Calculated properties

According to scalar-relativistic PBE0, an isolated system of one neutral silicon atom and one neutral zirconium atom (lowest electronic state found, classical scattering by the repulsive part of the potential, by centre-of-mass energy) (remark: not checked against measurements) has a momentum transfer cross-section σmt at a collision energy of 100 eV of 3.85 Å², a momentum transfer cross-section σmt at a collision energy of 300 eV of 2.27 Å², a momentum transfer cross-section σmt at a collision energy of 1000 eV of 1.08 Å² and a momentum transfer cross-section σmt at a collision energy of 3000 eV of 0.512 Å².
At the scalar-relativistic MP2 level, an isolated pair of neutral Co and Nb atoms (lowest electronic state found, classical scattering by the repulsive part of the potential, by centre-of-mass energy) (remark: not checked against measurements; less sure, as one determinant describes the pair poorly; far from CCSD(T), as second order isn't enough) shows a momentum transfer cross-section σmt at a collision energy of 100 eV of 3.53 Å², a momentum transfer cross-section σmt at a collision energy of 300 eV of 2.33 Å², a momentum transfer cross-section σmt at a collision energy of 1000 eV of 1.36 Å² and a momentum transfer cross-section σmt at a collision energy of 3000 eV of 0.719 Å².
At the scalar-relativistic LDA level, an isolated system of one neutral aluminum atom and one neutral cesium atom (lowest electronic state found, classical scattering by the repulsive part of the potential, by centre-of-mass energy) (remark: not checked against measurements) shows a momentum transfer cross-section σmt at a collision energy of 100 eV of 4.53 Å², a momentum transfer cross-section σmt at a collision energy of 300 eV of 2.50 Å², a momentum transfer cross-section σmt at a collision energy of 1000 eV of 1.24 Å² and a momentum transfer cross-section σmt at a collision energy of 3000 eV of 0.581 Å².
At the scalar-relativistic PBE0 level, an isolated system of one neutral potassium atom and one neutral platinum atom (lowest electronic state found, classical scattering by the repulsive part of the potential, by centre-of-mass energy) (remark: not checked against measurements) shows a momentum transfer cross-section σmt at a collision energy of 100 eV of 4.22 Å², a momentum transfer cross-section σmt at a collision energy of 300 eV of 2.69 Å², a momentum transfer cross-section σmt at a collision energy of 1000 eV of 1.50 Å² and a momentum transfer cross-section σmt at a collision energy of 3000 eV of 0.782 Å².
At the scalar-relativistic LDA level, an isolated system of one neutral zirconium atom and one neutral ruthenium atom (lowest electronic state found, classical scattering by the repulsive part of the potential, by centre-of-mass energy) (remark: not checked against measurements) shows a momentum transfer cross-section σmt at a collision energy of 100 eV of 4.29 Å², a momentum transfer cross-section σmt at a collision energy of 300 eV of 2.94 Å², a momentum transfer cross-section σmt at a collision energy of 1000 eV of 1.73 Å² and a momentum transfer cross-section σmt at a collision energy of 3000 eV of 0.913 Å².
According to scalar-relativistic PBE0, an isolated pair of neutral F and Sb atoms (lowest electronic state found, classical scattering by the repulsive part of the potential, by centre-of-mass energy) (remark: not checked against measurements) has a momentum transfer cross-section σmt at a collision energy of 100 eV of 3.24 Å², a momentum transfer cross-section σmt at a collision energy of 300 eV of 1.95 Å², a momentum transfer cross-section σmt at a collision energy of 1000 eV of 0.957 Å² and a momentum transfer cross-section σmt at a collision energy of 3000 eV of 0.445 Å².
According to scalar-relativistic ωB97M-V, an isolated pair of neutral Sc and Os atoms (lowest electronic state found, classical scattering by the repulsive part of the potential, by centre-of-mass energy) (remark: not checked against measurements) has a momentum transfer cross-section σmt at a collision energy of 100 eV of 3.97 Å², a momentum transfer cross-section σmt at a collision energy of 300 eV of 2.61 Å², a momentum transfer cross-section σmt at a collision energy of 1000 eV of 1.50 Å² and a momentum transfer cross-section σmt at a collision energy of 3000 eV of 0.799 Å².
According to scalar-relativistic MP2, an isolated system of one neutral aluminum atom and one neutral barium atom (lowest electronic state found, classical scattering by the repulsive part of the potential, by centre-of-mass energy) (remark: not checked against measurements) has a momentum transfer cross-section σmt at a collision energy of 100 eV of 4.63 Å², a momentum transfer cross-section σmt at a collision energy of 300 eV of 2.54 Å² and a momentum transfer cross-section σmt at a collision energy of 1000 eV of 1.25 Å².
At the scalar-relativistic MP2 level, an isolated system of one neutral arsenic atom and one neutral xenon atom (lowest electronic state found, classical scattering by the repulsive part of the potential, by centre-of-mass energy) (remark: not checked against measurements) shows a momentum transfer cross-section σmt at a collision energy of 100 eV of 5.22 Å² and a momentum transfer cross-section σmt at a collision energy of 300 eV of 3.19 Å².
According to scalar-relativistic CCSD(T), an isolated system of one neutral sodium atom and one neutral indium atom (lowest electronic state found, classical scattering by the repulsive part of the potential, by centre-of-mass energy) (remark: not checked against measurements) has a momentum transfer cross-section σmt at a collision energy of 100 eV of 3.59 Å², a momentum transfer cross-section σmt at a collision energy of 300 eV of 2.15 Å², a momentum transfer cross-section σmt at a collision energy of 1000 eV of 1.05 Å² and a momentum transfer cross-section σmt at a collision energy of 3000 eV of 0.496 Å².
At the scalar-relativistic MP2 level, an isolated system of one neutral technetium atom and one neutral antimony atom (lowest electronic state found, classical scattering by the repulsive part of the potential, by centre-of-mass energy) (remark: not checked against measurements; less sure, as one determinant describes the pair poorly) shows a momentum transfer cross-section σmt at a collision energy of 100 eV of 5.37 Å².
At the scalar-relativistic r²SCAN level, an isolated system of one neutral beryllium atom and one neutral lanthanum atom (lowest electronic state found, classical scattering by the repulsive part of the potential, by centre-of-mass energy) (remark: not checked against measurements) shows a momentum transfer cross-section σmt at a collision energy of 100 eV of 2.72 Å², a momentum transfer cross-section σmt at a collision energy of 300 eV of 1.44 Å², a momentum transfer cross-section σmt at a collision energy of 1000 eV of 0.637 Å² and a momentum transfer cross-section σmt at a collision energy of 3000 eV of 0.262 Å².
At the scalar-relativistic MP2 level, an isolated system of one neutral potassium atom and one neutral bromine atom (lowest electronic state found, classical scattering by the repulsive part of the potential, by centre-of-mass energy) (remark: not checked against measurements) shows a momentum transfer cross-section σmt at a collision energy of 100 eV of 4.24 Å², a momentum transfer cross-section σmt at a collision energy of 300 eV of 2.45 Å² and a momentum transfer cross-section σmt at a collision energy of 1000 eV of 1.17 Å².
According to scalar-relativistic CCSD(T), an isolated system of one neutral helium atom and one neutral cobalt atom (lowest electronic state found, classical scattering by the repulsive part of the potential, by centre-of-mass energy) (remark: not checked against measurements; less sure, as one determinant describes the pair poorly) has a momentum transfer cross-section σmt at a collision energy of 100 eV of 1.13 Å², a momentum transfer cross-section σmt at a collision energy of 300 eV of 0.549 Å², a momentum transfer cross-section σmt at a collision energy of 1000 eV of 0.221 Å² and a momentum transfer cross-section σmt at a collision energy of 3000 eV of 0.0777 Å².
At the scalar-relativistic r²SCAN level, an isolated pair of neutral La and Ta atoms (lowest electronic state found, classical scattering by the repulsive part of the potential, by centre-of-mass energy) (remark: not checked against measurements) shows a momentum transfer cross-section σmt at a collision energy of 100 eV of 5.55 Å², a momentum transfer cross-section σmt at a collision energy of 300 eV of 3.68 Å², a momentum transfer cross-section σmt at a collision energy of 1000 eV of 2.14 Å² and a momentum transfer cross-section σmt at a collision energy of 3000 eV of 1.21 Å².
At the scalar-relativistic MP2 level, an isolated system of one neutral sodium atom and one neutral titanium atom (lowest electronic state found, classical scattering by the repulsive part of the potential, by centre-of-mass energy) (remark: not checked against measurements; less sure, as one determinant describes the pair poorly) shows a momentum transfer cross-section σmt at a collision energy of 100 eV of 2.89 Å², a momentum transfer cross-section σmt at a collision energy of 300 eV of 1.49 Å², a momentum transfer cross-section σmt at a collision energy of 1000 eV of 0.689 Å² and a momentum transfer cross-section σmt at a collision energy of 3000 eV of 0.299 Å².
At the scalar-relativistic PBE0 level, an isolated system of one neutral magnesium atom and one neutral silver atom (lowest electronic state found, classical scattering by the repulsive part of the potential, by centre-of-mass energy) (remark: not checked against measurements) shows a momentum transfer cross-section σmt at a collision energy of 100 eV of 3.63 Å², a momentum transfer cross-section σmt at a collision energy of 300 eV of 2.17 Å², a momentum transfer cross-section σmt at a collision energy of 1000 eV of 1.07 Å² and a momentum transfer cross-section σmt at a collision energy of 3000 eV of 0.510 Å².
According to scalar-relativistic LDA, an isolated system of one neutral fluorine atom and one neutral ruthenium atom (lowest electronic state found, classical scattering by the repulsive part of the potential, by centre-of-mass energy) (remark: not checked against measurements) has a momentum transfer cross-section σmt at a collision energy of 100 eV of 2.66 Å², a momentum transfer cross-section σmt at a collision energy of 300 eV of 1.63 Å², a momentum transfer cross-section σmt at a collision energy of 1000 eV of 0.857 Å² and a momentum transfer cross-section σmt at a collision energy of 3000 eV of 0.397 Å².
At the scalar-relativistic MP2 level, an isolated system of one neutral indium atom and one neutral antimony atom (lowest electronic state found, classical scattering by the repulsive part of the potential, by centre-of-mass energy) (remark: not checked against measurements; less sure, as one determinant describes the pair poorly) shows a momentum transfer cross-section σmt at a collision energy of 300 eV of 3.59 Å².
At the scalar-relativistic LDA level, an isolated system of one neutral chromium atom and one neutral mercury atom (lowest electronic state found, classical scattering by the repulsive part of the potential, by centre-of-mass energy) (remark: not checked against measurements) shows a momentum transfer cross-section σmt at a collision energy of 100 eV of 4.60 Å², a momentum transfer cross-section σmt at a collision energy of 300 eV of 2.85 Å², a momentum transfer cross-section σmt at a collision energy of 1000 eV of 1.60 Å² and a momentum transfer cross-section σmt at a collision energy of 3000 eV of 0.876 Å².
According to scalar-relativistic r²SCAN, an isolated pair of neutral Co and Bi atoms (lowest electronic state found, classical scattering by the repulsive part of the potential, by centre-of-mass energy) (remark: not checked against measurements) has a momentum transfer cross-section σmt at a collision energy of 100 eV of 4.76 Å², a momentum transfer cross-section σmt at a collision energy of 300 eV of 3.05 Å², a momentum transfer cross-section σmt at a collision energy of 1000 eV of 1.70 Å² and a momentum transfer cross-section σmt at a collision energy of 3000 eV of 0.939 Å².
At the scalar-relativistic Hartree-Fock level, an isolated system of one neutral aluminum atom and one neutral iridium atom (lowest electronic state found, classical scattering by the repulsive part of the potential, by centre-of-mass energy) (remark: not checked against measurements) shows a momentum transfer cross-section σmt at a collision energy of 100 eV of 3.90 Å², a momentum transfer cross-section σmt at a collision energy of 300 eV of 2.40 Å², a momentum transfer cross-section σmt at a collision energy of 1000 eV of 1.25 Å² and a momentum transfer cross-section σmt at a collision energy of 3000 eV of 0.630 Å².
According to scalar-relativistic PBE0, an isolated system of one neutral oxygen atom and one neutral sodium atom (lowest electronic state found, classical scattering by the repulsive part of the potential, by centre-of-mass energy) (remark: not checked against measurements) has a momentum transfer cross-section σmt at a collision energy of 100 eV of 1.66 Å², a momentum transfer cross-section σmt at a collision energy of 300 eV of 0.867 Å², a momentum transfer cross-section σmt at a collision energy of 1000 eV of 0.379 Å² and a momentum transfer cross-section σmt at a collision energy of 3000 eV of 0.140 Å².
According to scalar-relativistic MP2, an isolated system of one neutral tellurium atom and one neutral xenon atom (lowest electronic state found, classical scattering by the repulsive part of the potential, by centre-of-mass energy) (remark: not checked against measurements) has a momentum transfer cross-section σmt at a collision energy of 100 eV of 6.31 Å² and a momentum transfer cross-section σmt at a collision energy of 300 eV of 3.93 Å².
At the scalar-relativistic r²SCAN level, an isolated system of one neutral silver atom and one neutral antimony atom (lowest electronic state found, classical scattering by the repulsive part of the potential, by centre-of-mass energy) (remark: not checked against measurements) shows a momentum transfer cross-section σmt at a collision energy of 100 eV of 5.39 Å², a momentum transfer cross-section σmt at a collision energy of 300 eV of 3.54 Å², a momentum transfer cross-section σmt at a collision energy of 1000 eV of 1.98 Å² and a momentum transfer cross-section σmt at a collision energy of 3000 eV of 1.08 Å².
According to scalar-relativistic CCSD(T), an isolated system of one neutral silver atom and one neutral barium atom (lowest electronic state found, classical scattering by the repulsive part of the potential, by centre-of-mass energy) (remark: not checked against measurements; less sure, as one determinant describes the pair poorly) has a momentum transfer cross-section σmt at a collision energy of 100 eV of 5.45 Å², a momentum transfer cross-section σmt at a collision energy of 300 eV of 3.57 Å², a momentum transfer cross-section σmt at a collision energy of 1000 eV of 2.06 Å² and a momentum transfer cross-section σmt at a collision energy of 3000 eV of 1.11 Å².
According to scalar-relativistic Hartree-Fock, an isolated system of one neutral boron atom and one neutral calcium atom (lowest electronic state found, classical scattering by the repulsive part of the potential, by centre-of-mass energy) (remark: not checked against measurements) has a momentum transfer cross-section σmt at a collision energy of 100 eV of 2.05 Å², a momentum transfer cross-section σmt at a collision energy of 300 eV of 1.06 Å², a momentum transfer cross-section σmt at a collision energy of 1000 eV of 0.412 Å² and a momentum transfer cross-section σmt at a collision energy of 3000 eV of 0.156 Å².
At the scalar-relativistic LDA level, an isolated pair of neutral Se and Os atoms (lowest electronic state found, classical scattering by the repulsive part of the potential, by centre-of-mass energy) (remark: not checked against measurements) shows a momentum transfer cross-section σmt at a collision energy of 100 eV of 4.64 Å², a momentum transfer cross-section σmt at a collision energy of 300 eV of 3.09 Å², a momentum transfer cross-section σmt at a collision energy of 1000 eV of 1.75 Å² and a momentum transfer cross-section σmt at a collision energy of 3000 eV of 0.980 Å².
At the scalar-relativistic Hartree-Fock level, an isolated system of one neutral sodium atom and one neutral iodine atom (lowest electronic state found, classical scattering by the repulsive part of the potential, by centre-of-mass energy) (remark: not checked against measurements) shows a momentum transfer cross-section σmt at a collision energy of 100 eV of 3.78 Å², a momentum transfer cross-section σmt at a collision energy of 300 eV of 2.25 Å², a momentum transfer cross-section σmt at a collision energy of 1000 eV of 1.12 Å² and a momentum transfer cross-section σmt at a collision energy of 3000 eV of 0.522 Å².
According to scalar-relativistic PBE0, an isolated system of one neutral fluorine atom and one neutral iridium atom (lowest electronic state found, classical scattering by the repulsive part of the potential, by centre-of-mass energy) (remark: not checked against measurements) has a momentum transfer cross-section σmt at a collision energy of 100 eV of 3.01 Å², a momentum transfer cross-section σmt at a collision energy of 300 eV of 1.87 Å², a momentum transfer cross-section σmt at a collision energy of 1000 eV of 1.00 Å² and a momentum transfer cross-section σmt at a collision energy of 3000 eV of 0.496 Å².
At the scalar-relativistic Hartree-Fock level, an isolated system of one neutral boron atom and one neutral neon atom (lowest electronic state found, classical scattering by the repulsive part of the potential, by centre-of-mass energy) (remark: not checked against measurements) shows a momentum transfer cross-section σmt at a collision energy of 100 eV of 1.28 Å², a momentum transfer cross-section σmt at a collision energy of 300 eV of 0.673 Å², a momentum transfer cross-section σmt at a collision energy of 1000 eV of 0.246 Å² and a momentum transfer cross-section σmt at a collision energy of 3000 eV of 0.0793 Å².
According to scalar-relativistic CCSD(T), an isolated system of one neutral beryllium atom and one neutral silicon atom (lowest electronic state found, classical scattering by the repulsive part of the potential, by centre-of-mass energy) (remark: not checked against measurements) has a momentum transfer cross-section σmt at a collision energy of 100 eV of 1.58 Å², a momentum transfer cross-section σmt at a collision energy of 300 eV of 0.758 Å², a momentum transfer cross-section σmt at a collision energy of 1000 eV of 0.286 Å² and a momentum transfer cross-section σmt at a collision energy of 3000 eV of 0.0900 Å².